Calculations on Pt2Cu(001) surface in I4/mmm, No. 139 (5.6 Å slab) with SCAN+rVV10 (remark: doubtful: it includes the strain energy of another functional's geometry) yield a γ_surf of 2.4 J m-2. With r²SCAN, we obtain for MnRhCoZn(110) surface in F-43m, No. 216 (8.2 Å slab) (remark: doubtful) a γ_surf of 1.7 J m-2. Calculations on the (100) surface of Ga3Al2As5 in I-4m2 (4.0 Å film) with TM (remark: doubtful: it includes the strain energy of another functional's geometry) yield a γ_surf of 0.7 J m-2. Calculations on TiPt(110) surface in P4/mmm, No. 123 (13.8 Å slab) with GGA-PBEsol yield a γ_surf of 2.4 J m-2. With r²SCAN, we obtain for Ir8Cu(100) surface in I4/mmm, No. 139 (4.0 Å slab) a γ_surf of 3.0 J m-2. Calculations on Ba2Zn2O2SeTe(11-20) surface in P3m1, No. 156 (6.3 Å slab) with r²SCAN+D3(BJ)-ATM yield a γ_surf of 0.6 J m-2. With PET-OMat-S (machine-learned potential), we obtain for CoPdZn2(110) surface in P4/mmm, No. 123 (8.2 Å slab) a γ_surf of 1.4 J m-2. With r²SCAN+rVV10, we obtain for Ni6SnSe2(100) surface in I4mm, No. 107 (5.5 Å slab) (remark: doubtful: it includes the strain energy of another functional's geometry) a γ_surf of 1.5 J m-2. With HSE03, we obtain for cobalt aluminide(11-20) surface in P3m1, No. 156 (6.7 Å slab) (remark: doubtful: it includes the strain energy of another functional's geometry) a γ_surf of 1.6 J m-2. Calculations on lithium platinate(010) surface in C2/m, No. 12 (13.5 Å slab) with GGA-PBEsol yield a γ_surf of 2.8 J m-2. Calculations on Mg2Sc2MnS6(110) surface in C2/m, No. 12 (5.2 Å slab) with r²SCAN yield a γ_surf of 0.9 J m-2. With GGA-PBEsol, we obtain for MnFe(11-20) surface in P-6m2, No. 187 (4.9 Å slab) (remark: doubtful) a γ_surf of 3.5 J m-2. Calculations on strontium telluride(11-20) surface in P63/mmc, No. 194 (11.5 Å slab) with GGA-PBEsol yield a γ_surf of 0.6 J m-2. With r²SCAN, we obtain for TlHBr2(100) surface in I4/mcm, No. 140 (11.0 Å slab) a γ_surf of 0.1 J m-2. Calculations on Mg3Zn2In(110) surface in P4/mmm, No. 123 (6.9 Å slab) with HSE (remark: doubtful: it includes the strain energy of another functional's geometry) yield a γ_surf of 0.7 J m-2. Calculations on BaZrN2(100) surface in P4/nmm, No. 129 (8.3 Å slab) with MACE-MPA-0 (machine-learned potential) yield a γ_surf of 0.9 J m-2. With GGA-PBEsol, we obtain for La2RhPtP2(11-20) surface in P-6m2, No. 187 (6.2 Å slab) a γ_surf of 1.5 J m-2. Calculations on Cd2HgZn2S5(010) surface in Cm, No. 8 (7.9 Å slab) with GGA-PBEsol yield a γ_surf of 0.4 J m-2. With BEEF-vdW, we obtain for Pd7CuP2(100) surface in I4/mmm, No. 139 (7.8 Å slab) (remark: doubtful: it includes the strain energy of another functional's geometry) a γ_surf of 1.1 J m-2. Calculations on the (010) surface of PdZn5 in Cmmm (11.5 Å film) with r²SCAN+SOC (remark: doubtful: it includes the strain energy of another functional's geometry) yield a γ_surf of 1.2 J m-2. With r²SCAN, we obtain for TiNbRu2(110) surface in P4/mmm, No. 123 (8.6 Å slab) a γ_surf of 2.4 J m-2. With HISS, we obtain for PbSn4S5(100) surface in I4, No. 79 (18.3 Å slab) (remark: doubtful: it includes the strain energy of another functional's geometry) a γ_surf of -0.3 J m-2. Calculations on molybdenum phosphide(110) surface in I41md, No. 109 (7.9 Å slab) with GGA-PBEsol yield a γ_surf of 2.2 J m-2. Calculations on the (110) surface of ZrAu2Al in Fm-3m (7.0 Å film) with SevenNet-l3i5 (machine-learned potential) yield a γ_surf of 1.0 J m-2.